Within rev-vdW-DF2, V_Se^× (site 1 of 2) in Mo2SSeTe2 (P3m1, trigonal) (36-atom supercell) (remark: doubtful) is found to have a net spin magnetic moment per cell of 0.108 Bohr magnetons and a highest spin magnetic moment among all atomic sites of 0.031 Bohr magnetons.

Within revTPSS, N_C (site 4 of 5) in SiC (P3m1, trigonal) (1 out of 20) (remark: doubtful) is found to have a net spin magnetic moment per cell of 0.103 Bohr magnetons and a highest spin magnetic moment among all atomic sites of 0.004 Bohr magnetons.

V_I^× (site 1 of 2) in Sb2SSeI2 (Pmn21, orthorhombic) (24-atom supercell) was studied in PBE+D3 (remark: doubtful), where its net spin magnetic moment per cell equals 0.333 Bohr magnetons and its highest spin magnetic moment among all atomic sites equals 0.089 Bohr magnetons.

V_Na^× in antiperovskite Na3OCl (35-atom supercell) was studied in PBEsol+D3(BJ), where its net spin magnetic moment per cell equals 0.997 Bohr magnetons and its highest spin magnetic moment among all atomic sites equals 0.279 Bohr magnetons.

V_Ga^× (4-fold site) in monoclinic Ga2O3 (30-atom supercell) was studied in AM05, where its net spin magnetic moment per cell equals 3 Bohr magnetons and its highest spin magnetic moment among all atomic sites equals 0.788 Bohr magnetons.

Within GGA-PBE, Sc_Zr (site 2 of 2) in ordered Hf0.25Zr0.75O2 (Pmm2, orthorhombic) (1 out of 6) (remark: doubtful) is found to have a net spin magnetic moment per cell of 0.000 Bohr magnetons and a highest spin magnetic moment among all atomic sites of 0.000 Bohr magnetons.

Within GGA-PBEsol, As_S in CdMgSSe (R3m, rhombohedral) (1 out of 7) is found to have a net spin magnetic moment per cell of 0.998 Bohr magnetons and a highest spin magnetic moment among all atomic sites of 0.274 Bohr magnetons.

In_Si in ε-CoSi (1 out of 16) was studied in GGA-PBEsol (remark: doubtful), where its net spin magnetic moment per cell equals 0.287 Bohr magnetons and its highest spin magnetic moment among all atomic sites equals 0.027 Bohr magnetons.

Ge_B in calcite-type ScBO3 (R-3c, rhombohedral) (1 out of 8) was studied in GGA-PBEsol, where its net spin magnetic moment per cell equals 1 Bohr magnetons and its highest spin magnetic moment among all atomic sites equals 0.126 Bohr magnetons.

Within mBJ, Ge substituting for Al in Mg2AlNbO6 (R3) (1 in 4) is found to have a net spin magnetic moment per cell of 1 Bohr magnetons and a highest spin magnetic moment among all atomic sites of 0.252 Bohr magnetons.

Within GGA-PBE, N substituting for O (site 2 of 2) in BaZrO3 (I4/mcm) (16.7% N) is found to have a net spin magnetic moment per cell of 1 Bohr magnetons and a highest spin magnetic moment among all atomic sites of 0.272 Bohr magnetons.

N_i^× in w-AlN (48-atom supercell) was studied in LDA, where its net spin magnetic moment per cell equals 1 Bohr magnetons and its highest spin magnetic moment among all atomic sites equals 0.598 Bohr magnetons.